{"formula": "t-Hf₀.₅Zr₀.₅O₂ (112) slab in vacuum (P42/nmc, 12 cation layers)", "case": "3.6 x 3.6 x 5.2 Å reference cell for hkl, interleaved Hf and Zr planes, uncovered surfaces", "xc": "r2SCAN+rVV10", "remark": "this method missed its lab check; it may have no barrier to the lower form; only metastable", "change from the bulk in the spacing between cation layers 1 and 2 (counted from the surface, mean of both faces) [%]": -17.2, "change from the bulk in the spacing between cation layers 2 and 3 (counted from the surface, mean of both faces) [%]": 12.8, "change from the bulk in the spacing between cation layers 3 and 4 (counted from the surface, mean of both faces) [%]": -2.5, "change from the bulk in the spacing between cation layers 4 and 5 (counted from the surface, mean of both faces) [%]": 1.1, "change from the bulk in the spacing between cation layers 5 and 6 (counted from the surface, mean of both faces) [%]": 0.2, "change from the bulk in the spacing between cation layers 6 and 7 (counted from the surface, mean of both faces) [%]": -0.1}
{"formula": "a free-standing (111) film of 5 cation layers cut from polar orthorhombic (Pca21) ZrO2", "case": "polar axis c, at +1.5% biaxial strain, with 1 × (OH⁻ added on the positive face and H⁺ added on the negative face) per 47 Å² cell", "xc": "r2SCAN+rVV10", "remark": "not checked against measurements", "change from the bulk in the spacing between cation layers 1 and 2 (counted from the polarization's positive face) [%]": 0.6, "change from the bulk in the spacing between cation layers 2 and 3 (counted from the polarization's positive face) [%]": -0.3, "change from the bulk in the spacing between cation layers 3 and 4 (counted from the polarization's positive face) [%]": 0.1, "change from the bulk in the spacing between cation layers 4 and 5 (counted from the polarization's positive face) [%]": -0.4}
{"formula": "a free-standing (100) film of 6 cation layers cut from monoclinic (P21/c) HfO2", "case": "with 1 H2O taken up on each face per 27 Å² cell", "xc": "r2SCAN+rVV10", "remark": "not checked against measurements", "change from the bulk in the spacing between cation layers 1 and 2 (counted from the surface, mean of both faces) [%]": 0.1, "change from the bulk in the spacing between cation layers 2 and 3 (counted from the surface, mean of both faces) [%]": 0.0, "change from the bulk in the spacing between cation layers 3 and 4 (counted from the surface, mean of both faces) [%]": -0.2}